polar o-HfO2 with 6.25% of the cations replaced by Cr and 1.56% of the O sites left vacant as compensation (zero stress, one Hf30Cr2O63 special quasirandom structure (SQS)) was studied in r2SCAN+rVV10, where its mass density equals 10.201 g cm⁻³ and its effective polar phonon wavenumber equals 315 1/cm.
solid Ru(tfac)2(CO)2 (molecular crystal, space group P-1, 2 formula units per primitive cell, an ordered model of a disordered crystal) was studied in rev-vdW-DF2, where its ρ equals 1.958 g cm⁻³ and its lowest zone-centre optical phonon wavenumber equals 16 1/cm.
monoclinic P21/c HfO2 with 6.25% cation-site In doping and 1.56% of O sites vacant for charge compensation (on a (001) polar-phase template at -2% epitaxial strain, in its own energetically favored orientation, one Hf30In2O63 quasirandom configuration) was studied in r2SCAN+rVV10, where its mass density equals 10.230 g cm⁻³ and its effective polar phonon wavenumber equals 361 1/cm.
P42/nmc tetragonal HfO2, Ba on 3.12% of cation sites, compensating O vacancies on 1.56% of O sites (on a (111) polar-phase template at 0% epitaxial strain, in its own energetically favored orientation, one Hf31BaO63 quasirandom configuration) was studied in r2SCAN+rVV10 (remark: the tetragonal cell is distorted, and is tetragonal only on average), where its mass density equals 10.442 g cm⁻³ and its effective polar phonon wavenumber equals 252 1/cm.
Within GGA-PBEsol, antisite disorder in Al2Sc (Fd-3m) (long-range order parameter 0.76, where 1 is ordered and 0 random) is found to have a ρ of 3.00 g cm⁻³ and a volume dilatation referred to a perfect lattice of as many sites (uncertain by no less than 0.5 percentage points) of 2.4 %.
Within GGA-PBEsol, randomly distributed O_N substitutional defects in HfN (hafnium mononitride) (Fm-3m) (N-site fraction 24%, overall site fraction 12.0/100) is found to have a ρ of 14.1 g cm⁻³ and a volume dilatation referred to a perfect lattice of as many sites (uncertain by no less than 0.5 percentage points) of 0.2 %.
solid W(C10H16Si)(CO)3 (C10H16Si has SMILES Cc1ccc([Si](C)(C)C)cc1) (molecular crystal, P21/c symmetry, primitive-cell Z = 4, hypothetical structure with the Cr analogue as template) was studied in rev-vdW-DF2, where its ρ equals 2.010 g cm⁻³ and its lattice repeat distance along the unique axis equals 17.714 Å.
monoclinic P21/c Hf0.5Zr0.5O2 with 12.5% cation-site Lu doping and 3.12% of O sites vacant for charge compensation (zero stress, one Hf14Zr14Lu4O62 special quasirandom structure (SQS)) was studied in r2SCAN+rVV10, where its mass density equals 8.052 g cm⁻³ and its effective polar phonon wavenumber equals 344 1/cm.
Atomic site-swapping disorder in AlAu (P21/m) (long-range atomic order 0.00, ordered limit 1, random limit 0) was studied in GGA-PBEsol (remark: the perfect host distorts too; the lattice partly rebuilt itself on relaxing; a cell changed shape, which a film might not allow; not fully relaxed), where its ρ equals 10.7 g cm⁻³ and its volume dilatation referred to a perfect lattice of as many sites (uncertain by no less than 0.5 percentage points) equals 2.3 %.
monoclinic (P21/c) Hf0.5Zr0.5O2 with Be on 9.38% of the cation sites and compensating vacancies on 4.69% of the O sites (stress-free, one quasi-random Zr15Hf14Be3O61 cell) was studied in r2SCAN+rVV10, where its mass density equals 7.307 g cm⁻³ and its effective polar phonon wavenumber equals 356 1/cm.
Within r2SCAN+rVV10, monoclinic (P21/c) ZrO2 with Pb on 3.12% of the cation sites and compensating vacancies on 1.56% of the O sites (stress-free, one quasi-random Zr31PbO63 cell) is found to have a mass density of 5.981 g cm⁻³ and an effective polar phonon wavenumber of 341 1/cm.
(Zn, Ta)-codoped w-GaN with Zn on 33.3% and Ta on 16.7% of cation sites (zero stress, one Ga24Zn16Ta8N48 special quasirandom structure (SQS)) was studied in r2SCAN+rVV10, where its mass density equals 6.993 g cm⁻³, its effective frequency of polar phonons polarized perpendicular to c equals 502 1/cm and its effective polar-mode frequency along the c-axis equals 447 1/cm.